Computed values

- Ti₃W₂O₁₂ in No. 60: r2SCAN, quasi-harmonic to first order mean linear thermal expansion at 300 K by r2SCAN -7.7 10⁻⁶/K, mean linear thermal expansion from 300 to 1000 K by r2SCAN -6.7 10⁻⁶/K, mean Grüneisen parameter at 300 K by r2SCAN -0.78, thermal pressure coefficient at 300 K by r2SCAN -1.46 MPa/K, thermal expansion along a at 300 K by r2SCAN -6.4 10⁻⁶/K, thermal expansion along b at 300 K by r2SCAN -9.1 10⁻⁶/K
- Rb2CdSnS4 in I-42m: HSEsol, of the electrons alone, at long wavelengths birefringence 0.250, refractive index 2.085
- TaFeSi in No. 62: r2SCAN+rVV10 bulk modulus 200 GPa
- InSbS₃ in No. 62, (001)-oriented surface: r2SCAN+rVV10 surface energy 0.21 J/m2
- LuZn₃As₃ in No. 194: HSE computed band gap 0.82 eV
- PdAs3 in Im-3: r²SCAN shear modulus 39 GPa, Young's modulus 103 GPa
- TaCo₂Al₅ in No. 139: r²SCAN net magnetic moment 0.00 μB/atom
- MnP-type RhSi: phonons alone in r2SCAN, at 300 K mean free path of electrons at 300 K in r2SCAN, with any correction for spin-orbit coupling 6.2 nm, phonon-limited resistivity at 300 K in r2SCAN, with any correction for spin-orbit coupling 50.64 μΩ cm
- LiCo(PO₄)(OH) in No. 2, (010)-oriented surface, spin polarisation off: r2SCAN+U ionization energy 6.90 eV
- TiTe5 in Cmcm: r2SCAN+D4 width of the hyperbolic range of photon energy 0.00 eV, chroma C* 1, lightness L* 72, redness a* -1, yellowness b* 1, share of sunlight that a flat surface absorbs 51 %
- YInN2 in Pnma: HSE volume 15.8 Å³/atom
- Pt₂Ge₃ in No. 62, (301)-oriented surface: r²SCAN surface energy 1.14 J/m2
- vysotskite (PdS): r²SCAN shear modulus 36 GPa, Young's modulus 98 GPa
- RbCuHfSe₃ in No. 11: AMSET without the carriers' screening of phonons (r2SCAN's bands fitted to HSE06's, with spin-orbit coupling) mobility of electrons at 600 K by AMSET 6 cm²/(V s), peak power factor with electrons at 600 K by AMSET 4.9 μW/(cm K²), Seebeck coefficient with 10¹⁹ electrons per cm³ at 600 K by AMSET -415 μV/K, peak figure of merit with electrons at 600 K for an assumed lattice 0.24, mobility of electrons at 600 K by AMSET along the second-best axis 2 cm²/(V s), rate at which polar phonons scatter electrons in the pure crystal at 600 K 400.6 per ps
- TiNb₃N₄ in No. 221: r2SCAN, from the optical spectrum plasma energy of the free electrons 9.75 eV
- Ga2Se5 in C2/m: HSE06, on the structure from r2SCAN+rVV10, of the electrons alone, at long wavelengths birefringence in HSE06 1.212, refractive index in HSE06 2.965